First-principles data

compound	symmetry	method	remark	result
orthorhombic CaY2HfSe6	Pmn21, No. 31	r²SCAN+rVV10	-	net magnetic moment μ 0.00 μB per atom
orthorhombic SiTeSe	I212121, No. 24	r²SCAN+rVV10	-	V/N 29.5 Å^3/atom
tetragonal TiTa2V2O10	P-421m, No. 113	hybrid DFT (HSE06)	-	V/N 10.9 Å^3/atom
half-Heusler TiRhSn(100) surface	-	DFT (r2SCAN)	-	specific surface energy 1.41 J/m2
tetragonal ZnAl2GeSb4	I-42m, No. 121	r²SCAN+rVV10	-	V/N 28.6 Å^3/atom
CsTi3SnBi4	P6/mmm	r²SCAN+rVV10	the magnetic order is undecided	maximum on-site magnetic moment 0.49 Bohr magnetons; μ_0M_s 0.08 T; magnitude of the spin polarization at the Fermi level 46 %; energy gain of the FM state over the most stable alternative spin configuration 0.3 meV per magnetic atom
orthorhombic Rh6ZnAl5	Immm, No. 71	DFT (r2SCAN)	-	density ρ 8.58 g cm⁻³; ΔE vs. competing phases -6 meV atom⁻¹; energy of cohesion 5.43 eV per atom; N(EF) 0.14 per eV per atom
rhombohedral Fe4Co3Si	R-3m, No. 166	DFT (r2SCAN)	-	formation energy -0.25 eV per atom